First-principles data

We ran r2SCAN+rVV10 on La₆BiSb₂As₃ [C2/m] and found that its La 5d partial density of states at the Fermi level per eV per La atom is 0.064, its La 4f partial density of states at the Fermi level per eV per La atom is 0.015, its Bi 6s partial density of states at the Fermi level per eV per Bi atom is 0.00, its Bi 6p partial density of states at the Fermi level per eV per Bi atom is 0.10, its Sb 5s partial density of states at the Fermi level per eV per Sb atom is 0.00 and its Sb 5p partial density of states at the Fermi level per eV per Sb atom is 0.065. When CuTa₂Te₄ [Pm] is calculated with r²SCAN, the Cu 3d partial density of states at the Fermi level per eV per Cu atom is 0.15, the Ta 5d partial density of states at the Fermi level per eV per Ta atom is 0.82, the Te 5s partial density of states at the Fermi level per eV per Te atom is 0.010 and the Te 5p partial density of states at the Fermi level per eV per Te atom is 0.25. We ran r²SCAN on Y₃Ga₈ [C2/m] and found that its Y 4d partial density of states at the Fermi level per eV per Y atom is 0.44, its Ga 4s partial density of states at the Fermi level per eV per Ga atom is 0.014 and its Ga 4p partial density of states at the Fermi level per eV per Ga atom is 0.12. We ran r²SCAN on Zr5RhSb3 [P63/mcm] and found that its Zr 4d partial density of states at the Fermi level per eV per Zr atom is 1.24, its Rh 4d partial density of states at the Fermi level per eV per Rh atom is 0.51, its Sb 5s partial density of states at the Fermi level per eV per Sb atom is 0.026 and its Sb 5p partial density of states at the Fermi level per eV per Sb atom is 0.13. We ran r²SCAN on CaZn5 [Pnma] and found that its Ca 3d partial density of states at the Fermi level per eV per Ca atom is 0.59 and its Zn 3d partial density of states at the Fermi level per eV per Zn atom is 0.007. We ran r²SCAN on Ca2Ir2Sn2B [C2/m] and found that its Ca 3d partial density of states at the Fermi level per eV per Ca atom is 0.25, its Ir 5d partial density of states at the Fermi level per eV per Ir atom is 0.33, its Sn 5s partial density of states at the Fermi level per eV per Sn atom is 0.037, its Sn 5p partial density of states at the Fermi level per eV per Sn atom is 0.27 and its B 2p partial density of states at the Fermi level per eV per B atom is 0.14. We ran r²SCAN on MgPdZnIn [Pmmm] and found that its Pd 4d partial density of states at the Fermi level per eV per Pd atom is 0.19, its Zn 3d partial density of states at the Fermi level per eV per Zn atom is 0.007, its In 5s partial density of states at the Fermi level per eV per In atom is 0.12 and its In 5p partial density of states at the Fermi level per eV per In atom is 0.39. When Ta₄GeC₂S [P6̄m2] is calculated with r²SCAN, the Ta 5d partial density of states at the Fermi level per eV per Ta atom is 0.58, the Ge 4s partial density of states at the Fermi level per eV per Ge atom is 0.020, the Ge 4p partial density of states at the Fermi level per eV per Ge atom is 0.27, the C 2p partial density of states at the Fermi level per eV per C atom is 0.083 and the S 3p partial density of states at the Fermi level per eV per S atom is 0.12. We ran r²SCAN on La2Rh2Pd4B [P4/mmm] and found that its La 5d partial density of states at the Fermi level per eV per La atom is 0.18, its La 4f partial density of states at the Fermi level per eV per La atom is 0.023, its Rh 4d partial density of states at the Fermi level per eV per Rh atom is 0.14, its Pd 4d partial density of states at the Fermi level per eV per Pd atom is 0.060 and its B 2p partial density of states at the Fermi level per eV per B atom is 0.29. When Bi₂AuO₅ [P4/ncc] is calculated with r²SCAN, the Bi 6s partial density of states at the Fermi level per eV per Bi atom is 0.29, the Bi 6p partial density of states at the Fermi level per eV per Bi atom is 0.030, the Au 5d partial density of states at the Fermi level per eV per Au atom is 0.30 and the O 2p partial density of states at the Fermi level per eV per O atom is 0.49. When Sc₅PdPt₂ [Pbam] is calculated with r²SCAN, the Sc 3d partial density of states at the Fermi level per eV per Sc atom is 0.68, the Pd 4d partial density of states at the Fermi level per eV per Pd atom is 0.10 and the Pt 5d partial density of states at the Fermi level per eV per Pt atom is 0.15. We ran r²SCAN on Ho₂AlSi₂ [Immm] and found that its Ho 5d partial density of states at the Fermi level per eV per Ho atom is 0.69, its Al 3p partial density of states at the Fermi level per eV per Al atom is 0.15 and its Si 3p partial density of states at the Fermi level per eV per Si atom is 0.19.